Computed values

| Crystal | Symmetry | Case | Method | Remark | Formation energy [eV] |
|---|---|---|---|---|---|
| monoclinic HfTi2VO8 | Cm | neutral vacant oxygen site (Va_O) (site 8 of 8), relative to the pure elements, supercell of 36 atoms | HSE06 | - | 2.91 |
| tetragonal La5PSe4 | I4/mmm | neutral phosphorus self-interstitial (P_i), relative to the pure elements, supercell of 30 atoms | r2SCAN+D3(BJ)-ATM | - | 1.20 |
| AuCu3-type UPb3 | Pm-3m | neutral Pb-on-U antisite, 32-atom cell, U-rich | SevenNet-l3i5 (machine-learned potential) | not the ground state | -0.04 |
| CaAgAl6 | P4/mmm | neutral Al-on-Ca antisite, 32-atom cell, from the pure elements | PBEsol | - | 2.40 |
| tetragonal MgLaGa2Al | I-4m2 | neutral aluminum-on-magnesium antisite (AlMg), relative to the pure elements, supercell of 25 atoms | OFR2 | doubtful: it includes the strain energy of another functional's geometry | 0.03 |
| Mo2C | Pnnm | neutral C vacancy, 24-atom cell, Mo-rich | PBEsol | - | 0.66 |
| tetragonal SrCaCr2O8 | I-4m2 | neutral vacant oxygen site (VO) (site 2 of 2), relative to the pure elements, supercell of 36 atoms | vdW-DF-cx | doubtful: it includes the strain energy of another functional's geometry | 4.73 |
| trigonal BaSr2S3 | P-3m1 | neutral barium-on-strontium antisite (BaSr), relative to the pure elements, supercell of 24 atoms | PET-OMat-S (machine-learned potential) | - | 0.24 |
| orthorhombic RhSi2 | Cmce | neutral vacant silicon site (VSi) (4-fold site), 48-atom supercell, Si-rich conditions | SOGGA | doubtful: it includes the strain energy of another functional's geometry | 2.47 |
| TiMnIrSn | F-43m | neutral Sn-on-Mn antisite, 32-atom cell, from the pure elements | r2SCAN | doubtful: the cells may be in different spin or electronic states, so their differences needn't come from the stated change | 3.99 |
| tetragonal Ru2CoNi2Al5 | P4/mmm | neutral aluminum-on-nickel antisite (AlNi), relative to the pure elements, supercell of 40 atoms | optPBE-vdW | doubtful: it includes the strain energy of another functional's geometry | 1.71 |
| trigonal In3AlN3As | P3m1 | neutral arsenic-on-indium antisite (AsIn) (site 2 of 3), relative to the pure elements, supercell of 32 atoms | r2SCAN-L | doubtful: it includes the strain energy of another functional's geometry | 2.64 |